At the r2SCAN+rVV10 level, Be-Si co-doped wurtzite GaN with 8.33% Be and 8.33% Si on the cation sites (stress-free, one quasi-random Ga40Be4Si4N48 cell, single domain) (remark: not checked against measurements) shows an elastic modulus C11 of 376 GPa, an elastic modulus C12 of 135 GPa, an elastic modulus C13 of 97 GPa, an elastic modulus C33 of 403 GPa and an elastic modulus C44 of 102 GPa.

At the HSE06 hybrid DFT level, w-GaN:Gd with Gd at 50% of cation sites (stress-free, one quasi-random Ga24Gd24N48 cell, single domain) (remark: not checked against measurements) shows an elastic modulus C11 of 171 GPa, an elastic modulus C12 of 106 GPa, an elastic modulus C13 of 108 GPa, an elastic modulus C33 of 169 GPa and an elastic modulus C44 of 61 GPa.

At the DFT (PBEsol) level, Pca2₁ HfO2 with 6.25% Al on cation sites, compensated by vacancies on 1.56% of O sites (stress-free, one quasi-random Hf30Al2O63 cell, single domain, axis 1 the long one and 3 along the polarization as counted from fluorite) (remark: not checked against measurements) shows an elastic modulus C11 of 326 GPa, an elastic modulus C22 of 380 GPa, an elastic modulus C33 of 388 GPa, an elastic modulus C23 of 128 GPa, an elastic modulus C13 of 98 GPa and an elastic modulus C12 of 127 GPa.

At the r2SCAN+rVV10 level, polar orthorhombic (Pca2_1) ZrO2, Gd on 6.25% of cation sites, Ce on 3.12% of cation sites, compensating O vacancies on 1.56% of O sites (stress-free, one quasi-random Zr29Gd2CeO63 cell, single domain, axis 1 the long one and 3 along the polarization as counted from fluorite) (remark: not checked against measurements) shows an elastic modulus C11 of 349 GPa, an elastic modulus C22 of 370 GPa, an elastic modulus C33 of 366 GPa, an elastic modulus C23 of 125 GPa, an elastic modulus C13 of 115 GPa and an elastic modulus C12 of 142 GPa.

At the DFT-LDA level, Pca2₁ HfO2 with 3.12% Ba on cation sites, compensated by vacancies on 1.56% of O sites ((111) film at -3% biaxial strain, one quasi-random Hf31BaO63 cell, single domain, axis 1 the long one and 3 along the polarization as counted from fluorite) (remark: not checked against measurements) shows an elastic modulus C11 of 459 GPa, an elastic modulus C22 of 393 GPa, an elastic modulus C33 of 356 GPa, an elastic modulus C23 of 132 GPa, an elastic modulus C13 of 153 GPa and an elastic modulus C12 of 198 GPa.

At the r2SCAN+rVV10 level, polar orthorhombic (Pca2_1) ZrO2, La on 6.25% of cation sites, Gd on 6.25% of cation sites, compensating O vacancies on 3.12% of O sites (stress-free, one quasi-random Zr28La2Gd2O62 cell, single domain, axis 1 the long one and 3 along the polarization as counted from fluorite) (remark: not checked against measurements; the polar phase is strongly distorted) shows an elastic modulus C11 of 306 GPa, an elastic modulus C22 of 375 GPa, an elastic modulus C33 of 371 GPa, an elastic modulus C23 of 136 GPa, an elastic modulus C13 of 102 GPa and an elastic modulus C12 of 138 GPa.

At the r2SCAN+rVV10 level, w-Al0.75Sc0.25N:La with La at 8.33% of cation sites ((0001) film at -3% biaxial strain, one quasi-random Al32Sc12La4N48 cell, single domain) (remark: not checked against measurements) shows an elastic modulus C11 of 292 GPa, an elastic modulus C12 of 167 GPa, an elastic modulus C13 of 122 GPa, an elastic modulus C33 of 274 GPa and an elastic modulus C44 of 65 GPa.

According to r2SCAN meta-GGA, w-GaN:Lu with Lu at 8.33% of cation sites ((0001) film at +2% biaxial strain, one quasi-random Ga44Lu4N48 cell, single domain) (remark: not checked against measurements) has an elastic modulus C11 of 297 GPa, an elastic modulus C12 of 106 GPa, an elastic modulus C13 of 96 GPa, an elastic modulus C33 of 303 GPa and an elastic modulus C44 of 94 GPa.

According to r2SCAN+rVV10, Pca2₁ Hf0.5Zr0.5O2 with 18.8% Tm on cation sites, compensated by vacancies on 4.69% of O sites (stress-free, one quasi-random Hf13Zr13Tm6O61 cell, single domain, axis 1 the long one and 3 along the polarization as counted from fluorite) (remark: not checked against measurements; the polar phase is strongly distorted) has an elastic modulus C11 of 357 GPa, an elastic modulus C22 of 388 GPa, an elastic modulus C33 of 389 GPa, an elastic modulus C23 of 136 GPa, an elastic modulus C13 of 120 GPa and an elastic modulus C12 of 140 GPa.

At the r2SCAN+rVV10 level, ferroelectric Pca21-phase Hf0.5Zr0.5O2 with uncompensated V_O (3.12% of O sites) (stress-free, one quasi-random Hf16Zr16O62 cell, single domain, axis 1 the long one and 3 along the polarization as counted from fluorite) (remark: not checked against measurements) shows an elastic modulus C11 of 388 GPa, an elastic modulus C22 of 386 GPa, an elastic modulus C33 of 353 GPa, an elastic modulus C23 of 122 GPa, an elastic modulus C13 of 114 GPa and an elastic modulus C12 of 155 GPa.

According to DFT (PBEsol), polar orthorhombic (Pca21) HfO2 with Lu on 3.12% of the cation sites and Nb on 3.12% of the cation sites (stress-free, one quasi-random Hf30LuNbO64 cell, single domain, axis 1 the long one and 3 along the polarization as counted from fluorite) (remark: not checked against measurements) has an elastic modulus C11 of 384 GPa, an elastic modulus C22 of 394 GPa, an elastic modulus C33 of 384 GPa, an elastic modulus C23 of 130 GPa, an elastic modulus C13 of 116 GPa and an elastic modulus C12 of 150 GPa.

According to DFT-LDA, Zr-doped Pca21 HfO2, 75% of cation sites, with (010)-layered dopants occupying adjacent cation planes in sequence (stress-free, Zr24Hf8O64 cell, single domain, axis 1 the long one and 3 along the polarization as counted from fluorite) (remark: not checked against measurements) has an elastic modulus C11 of 412 GPa, an elastic modulus C22 of 401 GPa, an elastic modulus C33 of 380 GPa, an elastic modulus C23 of 135 GPa, an elastic modulus C13 of 131 GPa and an elastic modulus C12 of 169 GPa.

According to r2SCAN+rVV10, Pca2₁ Hf0.5Zr0.5O2 with 18.8% Yb on cation sites, compensated by vacancies on 4.69% of O sites (stress-free, one quasi-random Hf13Zr13Yb6O61 cell, single domain, axis 1 the long one and 3 along the polarization as counted from fluorite) (remark: not checked against measurements; the polar phase is strongly distorted) has an elastic modulus C11 of 358 GPa, an elastic modulus C22 of 389 GPa, an elastic modulus C33 of 390 GPa, an elastic modulus C23 of 136 GPa, an elastic modulus C13 of 120 GPa and an elastic modulus C12 of 140 GPa.

According to DFT (PBEsol), hexagonal wurtzite AlN ((0001) film at -2% biaxial strain, single domain) (remark: not checked against measurements) has an elastic modulus C11 of 415 GPa, an elastic modulus C12 of 165 GPa, an elastic modulus C13 of 110 GPa, an elastic modulus C33 of 412 GPa and an elastic modulus C44 of 103 GPa.

At the DFT (PBEsol) level, w-GaN:Dy with Dy at 25% of cation sites (stress-free, one quasi-random Ga36Dy12N48 cell, single domain) (remark: not checked against measurements) shows an elastic modulus C11 of 249 GPa, an elastic modulus C12 of 124 GPa, an elastic modulus C13 of 112 GPa, an elastic modulus C33 of 238 GPa and an elastic modulus C44 of 66 GPa.

At the r2SCAN meta-GGA level, w-AlN:Sc with Sc at 16.7% of cation sites ((0001) film at +1% biaxial strain, one quasi-random Al40Sc8N48 cell, single domain) (remark: not checked against measurements) shows an elastic modulus C11 of 339 GPa, an elastic modulus C12 of 133 GPa, an elastic modulus C13 of 120 GPa, an elastic modulus C33 of 260 GPa and an elastic modulus C44 of 116 GPa.

According to DFT-LDA, wurtzite ZnO with Mg on 66.7% of the cation sites ((0001) film at -3% biaxial strain, one quasi-random Mg32Zn16O48 cell, single domain) (remark: not checked against measurements) has an elastic modulus C11 of 221 GPa, an elastic modulus C12 of 133 GPa, an elastic modulus C13 of 112 GPa, an elastic modulus C33 of 244 GPa and an elastic modulus C44 of 37 GPa.

At the DFT-LDA level, the polar o-phase of Hf0.5Zr0.5O2 (Pca2_1) with Si substituting 3.12% of the cations and 1.56% of the O sites left vacant without charge compensation (stress-free, one quasi-random Zr16Hf15SiO63 cell, single domain, axis 1 the long one and 3 along the polarization as counted from fluorite) (remark: not checked against measurements) shows an elastic modulus C11 of 376 GPa, an elastic modulus C22 of 371 GPa, an elastic modulus C33 of 368 GPa, an elastic modulus C23 of 124 GPa, an elastic modulus C13 of 116 GPa and an elastic modulus C12 of 143 GPa.

At the DFT-LDA level, polar orthorhombic (Pca21) HfO2 with Mo on 12.5% of the cation sites and compensating vacancies on 6.25% of the cation sites (stress-free, one quasi-random Hf26Mo4O64 cell, single domain, axis 1 the long one and 3 along the polarization as counted from fluorite) (remark: not checked against measurements) shows an elastic modulus C11 of 275 GPa, an elastic modulus C22 of 314 GPa, an elastic modulus C33 of 330 GPa, an elastic modulus C23 of 102 GPa, an elastic modulus C13 of 82 GPa and an elastic modulus C12 of 101 GPa.

According to r2SCAN meta-GGA, w-AlN:Er with Er at 33.3% of cation sites (stress-free, one quasi-random Al32Er16N48 cell, single domain) (remark: not checked against measurements) has an elastic modulus C11 of 266 GPa, an elastic modulus C12 of 132 GPa, an elastic modulus C13 of 122 GPa, an elastic modulus C33 of 231 GPa and an elastic modulus C44 of 81 GPa.

According to DFT-LDA, wurtzite AlN with Mg on 16.7% of the cation sites and Ti on 16.7% of the cation sites ((0001) film at -2% biaxial strain, one quasi-random Al32Mg8Ti8N48 cell, single domain) (remark: not checked against measurements) has an elastic modulus C11 of 348 GPa, an elastic modulus C12 of 164 GPa, an elastic modulus C13 of 130 GPa, an elastic modulus C33 of 305 GPa and an elastic modulus C44 of 86 GPa.

According to r2SCAN meta-GGA, La,Nb-codoped polar orthorhombic HfO2 (Pca2₁) with 6.25% La and 6.25% Nb on the cation sites ((001) film at -2% biaxial strain, one quasi-random Hf28La2Nb2O64 cell, single domain, axis 1 the long one and 3 along the polarization as counted from fluorite) (remark: not checked against measurements) has an elastic modulus C11 of 427 GPa, an elastic modulus C22 of 411 GPa, an elastic modulus C33 of 415 GPa, an elastic modulus C23 of 155 GPa, an elastic modulus C13 of 138 GPa and an elastic modulus C12 of 187 GPa.

At the DFT (PBEsol) level, w-ZnO:Be with Be at 25% of cation sites ((0001) film at +2% biaxial strain, one quasi-random Zn36Be12O48 cell, single domain) (remark: not checked against measurements) shows an elastic modulus C11 of 219 GPa, an elastic modulus C12 of 109 GPa, an elastic modulus C13 of 103 GPa, an elastic modulus C33 of 213 GPa and an elastic modulus C44 of 53 GPa.

At the DFT (PBEsol) level, Li-Hf co-doped wurtzite AlN with 8.33% Li and 16.7% Hf on the cation sites (stress-free, one quasi-random Al36Hf8Li4N48 cell, single domain) (remark: not checked against measurements) shows an elastic modulus C11 of 291 GPa, an elastic modulus C12 of 126 GPa, an elastic modulus C13 of 118 GPa, an elastic modulus C33 of 210 GPa and an elastic modulus C44 of 89 GPa.

At the HSE06 hybrid DFT level, polar orthorhombic (Pca21) Hf0.5Zr0.5O2 with Ge on 3.12% of the cation sites and Ti on 3.12% of the cation sites (stress-free, one quasi-random Hf15Zr15GeTiO64 cell, single domain, axis 1 the long one and 3 along the polarization as counted from fluorite) (remark: not checked against measurements) shows an elastic modulus C11 of 277 GPa, an elastic modulus C22 of 389 GPa, an elastic modulus C33 of 392 GPa, an elastic modulus C23 of 125 GPa, an elastic modulus C13 of 73 GPa and an elastic modulus C12 of 103 GPa.

At the r2SCAN meta-GGA level, polar orthorhombic (Pca21) ZrO2 with Y on 6.25% of the cation sites and Ta on 6.25% of the cation sites (stress-free, one quasi-random Zr28Y2Ta2O64 cell, single domain, axis 1 the long one and 3 along the polarization as counted from fluorite) (remark: not checked against measurements) shows an elastic modulus C11 of 340 GPa, an elastic modulus C22 of 381 GPa, an elastic modulus C33 of 372 GPa, an elastic modulus C23 of 124 GPa, an elastic modulus C13 of 100 GPa and an elastic modulus C12 of 131 GPa.

At the DFT-LDA level, Pca2₁ Hf0.5Zr0.5O2 with 6.25% Al on cation sites, compensated by vacancies on 1.56% of O sites ((111) film at +1% biaxial strain, one quasi-random Hf15Zr15Al2O63 cell, single domain, axis 1 the long one and 3 along the polarization as counted from fluorite) (remark: not checked against measurements) shows an elastic modulus C11 of 331 GPa, an elastic modulus C22 of 386 GPa, an elastic modulus C33 of 391 GPa, an elastic modulus C23 of 133 GPa, an elastic modulus C13 of 105 GPa and an elastic modulus C12 of 134 GPa.

According to HSE06 hybrid DFT, polar orthorhombic (Pca21) ZrO2 with Sc on 6.25% of the cation sites, compensating vacancies on 1.56% of the O sites and uncompensated vacancies on 1.56% of the O sites (stress-free, one quasi-random Zr30Sc2O62 cell, single domain, axis 1 the long one and 3 along the polarization as counted from fluorite) (remark: not checked against measurements) has an elastic modulus C11 of 339 GPa, an elastic modulus C22 of 386 GPa, an elastic modulus C33 of 387 GPa, an elastic modulus C23 of 128 GPa, an elastic modulus C13 of 102 GPa and an elastic modulus C12 of 133 GPa.

At the DFT-LDA level, w-AlN:La with La at 8.33% of cation sites ((0001) film at -1% biaxial strain, one quasi-random Al44La4N48 cell, single domain) (remark: not checked against measurements) shows an elastic modulus C11 of 340 GPa, an elastic modulus C12 of 153 GPa, an elastic modulus C13 of 117 GPa, an elastic modulus C33 of 347 GPa and an elastic modulus C44 of 88 GPa.

At the r2SCAN+rVV10 level, w-Al0.67Sc0.33N:La with La at 16.7% of cation sites ((0001) film at -1% biaxial strain, one quasi-random Al24Sc16La8N48 cell, single domain) (remark: not checked against measurements) shows an elastic modulus C11 of 208 GPa, an elastic modulus C12 of 127 GPa, an elastic modulus C13 of 116 GPa, an elastic modulus C33 of 209 GPa and an elastic modulus C44 of 65 GPa.

According to r2SCAN meta-GGA, Na-In co-doped wurtzite ZnO with 8.33% Na and 8.33% In on the cation sites (stress-free, one quasi-random Zn40Na4In4O48 cell, single domain) (remark: not checked against measurements) has an elastic modulus C11 of 186 GPa, an elastic modulus C12 of 115 GPa, an elastic modulus C13 of 101 GPa, an elastic modulus C33 of 174 GPa and an elastic modulus C44 of 35 GPa.

According to r2SCAN meta-GGA, Pca2₁ ZrO2 with 3.12% Mg on cation sites, compensated by vacancies on 1.56% of O sites ((001) film at +2% biaxial strain, one quasi-random Zr31MgO63 cell, single domain, axis 1 the long one and 3 along the polarization as counted from fluorite) (remark: not checked against measurements) has an elastic modulus C11 of 208 GPa, an elastic modulus C22 of 345 GPa, an elastic modulus C33 of 345 GPa, an elastic modulus C23 of 105 GPa, an elastic modulus C13 of 59 GPa and an elastic modulus C12 of 56 GPa.